First-principles data

| Crystal | Symmetry | Case | Theory | Remark | Result | experiment |
|---|---|---|---|---|---|---|
| MgSeSiSr₄Te₂ | P4/nmm | - | r2SCAN+rVV10 | - | ΔH_f -1.56 eV/atom | - |
| Tb3Ni4P4 | Immm | - | r2SCAN | - | crystal density 8.14 g/cm³; energy relative to competing phases 11 meV atom⁻¹; N(E_F) 0.39 per eV per atom | - |
| SbO₂(OH)·H₂O | Pc | - | r2SCAN+rVV10 | - | computed energy band gap 3.10 eV | - |
| Co8Mn7CrS16 | P-4 | - | r2SCAN | - | cell volume per atom 19.3 A^3/atom | - |
| Ag₂Hg₂Mg₂NaS₁₀Tl₃ | C222 | - | r2SCAN | - | magnetic moment per atom 0.00 Bohr magnetons per atom | - |
| PdPtSi₂ | Pmn2₁ | - | r2SCAN | - | crystal density 9.95 g/cm³; energy relative to competing phases -4 meV atom⁻¹; atomization energy per atom 5.39 eV/atom; N(E_F) 0.23 per eV per atom | - |
| O₄WZn | P2/c | - | DD-r2SCANH with spin-orbit coupling | - | computed energy band gap 5.04 eV | - |
| ordered Ge₀.₁₂₅Si₀.₈₇₅C | P6₃mc | - | r2SCAN | - | cell volume per atom 10.5 A^3/atom | - |
| O₈Si₃Sr₂ | P2₁/c | - | HSE06 | - | computed smallest direct band-gap energy E_g,dir 6.16 eV | - |
| Hf3Au4Sn4 | Pmn21 | (111) surface | r2SCAN | - | surface energy 1.17 J m-2 | - |
| Cd2InAsTe2 | Pmn21 | - | HSE06 | - | computed energy band gap 0.94 eV | - |
| CsHf₅N₆ | R-3m | - | r2SCAN | - | G-modulus 113 GPa; elastic modulus (E) 283 GPa | - |
| langasite-type Ba₃O₁₄P₂TeZn₃ | - | - | r2SCAN+rVV10 | - | G-modulus 37 GPa; elastic modulus (E) 99 GPa | - |
| Al₃SiTi₄ | Pmma | - | r2SCAN | - | ΔH_f -0.47 eV/atom | - |
| AsLi₁₈N₁₇Zr₉ | P3m1 | neutral nitrogen-site vacancy, N-rich limit | r2SCAN | - | E_f 3.96 eV | - |
| O₃₂SbSr₁₆Zr₇ | P-1 | - | r2SCAN0 | - | crystal density 5.20 g/cm³ | - |
| Br₂Mg | P-31m | - | HSE06 | - | computed smallest direct band-gap energy E_g,dir 4.16 eV | Br2Mg (P-3m1): band gap 8.2 eV |
| Mo3ReSi8 | P4/mmm | - | r2SCAN | - | crystal density 7.30 g/cm³; energy relative to competing phases 29 meV atom⁻¹; atomization energy per atom 5.57 eV/atom; N(E_F) 0.22 per eV per atom | - |
| SrLa7Zr6N14 | R-3 | (3-1-24) surface | r2SCAN | - | surface energy 0.85 J m-2 | - |
| Co₂PSi | P2₁/c | (100) face, without spin polarization | r2SCAN | - | electron work function 4.89 eV | - |
| Zn3OF4 | Cmcm | (110) surface | r2SCAN+rVV10 | about 0.3 eV more on a face of like energy | IE (semilocal DFT) 7.02 eV; CBM depth below vacuum (semi-local functional) 4.02 eV | - |
| Cd₄GeMg₄Se₁₆Zn₇ | I-4 | - | r2SCAN | - | ΔH_f -0.90 eV/atom | - |
| AcAl3 | Cmcm | (100) surface | r2SCAN | - | surface energy 1.05 J m-2 | - |
| Si₂TaTi | P2₁/m | (210) face | r2SCAN | - | r2SCAN molecular adsorption energy of N₂ -0.67 eV | - |